| compound | symmetry | case | functional | remark | result |
|---|---|---|---|---|---|
| (111) intermetallic VPd3 surface | Pm-3m | 11.1 Å thick | DFT-r2SCAN | doubtful | density of states within about 0.2 eV of the Fermi level 0.841 states/eV per atom |
| (100) intermetallic SrIr2In2 surface | P4/nmm | 9.0 Å thick | DFT-PBEsol | - | density of states within about 0.2 eV of the Fermi level 0.689 states/eV per atom |
| TaSn | P213 | (001) surface, 10.8 Å film | HSE03 | doubtful: it includes the strain energy of another functional's geometry | surface energy 1.46 J/m2 |
| HfCrRuAl | F-43m | neutral Hf-on-Ru antisite, 32-atom cell, from the pure elements | LAK | doubtful: it includes the strain energy of another functional's geometry | formation energy 3.73 eV |
| palladium nickel germanide (Pd2Ni12Ge7) | P-6 | neutral point defect V_Pd (site 1 of 2), 42-site supercell | DFT-r2SCAN | - | density of states within about 0.4 eV of the Fermi level 0.427 states/eV per atom |
| In4AlAs3Sb2 | Cm | (010) surface, 8.7 Å film | DFT-PBEsol | - | ionization energy 4.85 eV |
| Hf3Zr3C2N4 | P3m1 | neutral point defect V_Zr (site 3 of 3), 36-site supercell | DFT-r2SCAN | - | mean outward shift of the defect site's first shell of neighbours 0.107 Å; largest shift of a host atom 0.125 Å |
| (11-20) CsO3Br surface | R3m | 6.4 Å thick | r2SCAN+D4 | - | surface energy 0.26 J/m2 |
| barium cobalt platinum oxide (Ba2CoPtO6) | Fm-3m | - | r2SCAN+rVV10 | not the ground state | density of states within about 0.4 eV of the Fermi level 0.498 states/eV per atom; spin polarisation near the Fermi level -91.20 %; largest spin moment on one atom 2.959 μB |
| intermetallic CaMg8Al4 | C2/m | - | DFT-r2SCAN | - | lattice constant a 11.44 Å; lattice constant b 9.966 Å; lattice constant c 5.622 Å |
| tantalum telluride (Ta2Te3) | C2/m | two-dimensional crystal, layer count 1 | DFT-PBEsol | - | density of states within about 0.2 eV of the Fermi level 0.407 states/eV per atom |
| V5Ge | Cmmm | - | DFT-r2SCAN | - | volume 13.3 Å³/atom |
| Y3Zn2Ag | P-3m1 | - | DFT-r2SCAN | - | density of states within about 0.4 eV of the Fermi level 0.767 states/eV per atom; energy of mixing from YAg and YZn in the Pm-3m structure 5.017 meV/atom |
| intermetallic Co2PtCu5 | Cmmm | neutral point defect V_Cu (next to 4 Co, 6 Cu and 2 Pt), 32-site supercell | DFT-PBEsol | doubtful | net spin moment of the cell 13.99 μB |
| (100) Cu2GeSSe2 surface | Cmc21 | 11.5 Å thick | HSEsol+SOC | - | computed band gap 1.42 eV |
| MgZn7S4Se4 | P1 | neutral Zn vacancy (site 4 of 7), 32-atom cell, from the pure elements | r2SCAN+D3(BJ) | doubtful: it includes the strain energy of another functional's geometry | formation energy 3.96 eV |
| titanium molybdenum germanide (TiMoGe4) | F222 | (110) slab, 6.4 Å thick | r2SCAN+SOC | doubtful | density of states within about 0.2 eV of the Fermi level 0.474 states/eV per atom |
| lead tin telluride (Pb4SnTe5) | I4/mmm | (001) slab, 16.0 Å thick | DFT-HSE06 | - | electron affinity 3.60 eV |
| Zn3SSe2 | Cm | point defect Te_Se (site 1 of 4), 1/12 substitution | DFT-r2SCAN | - | substitution energy 0.86 eV |
| intermetallic Ag7In3 | P-1 | - | DFT-r2SCAN | - | density of states within about 0.4 eV of the Fermi level 0.277 states/eV per atom |
| (100) intermetallic Ti3Al surface | I4/mmm | 5.9 Å thick | HSE12s | - | density of states within about 0.2 eV of the Fermi level 0.758 states/eV per atom |
| calcium magnesium sulfide (Ca2MgS3) | Immm | - | DFT-r2SCAN | - | onset of strong absorption (10 per μm) 4.138 eV; reflectance at 589 nm 16.10 %; refractive index at 589 nm 2.340; extinction coefficient at 589 nm 0.000; refractive index at 193 nm 2.617; extinction coefficient at 193 nm 1.348 |
| BaSnS3 | Pnma | (010) surface, 7.9 Å film | MACE-MPA-0 (machine-learned potential) | - | surface energy 0.28 J/m2 |
| ordered GaTe0.25S0.75 | P3m1 | - | r2SCAN+D3(BJ) | - | lattice constant a 3.711 Å; lattice constant c 15.88 Å |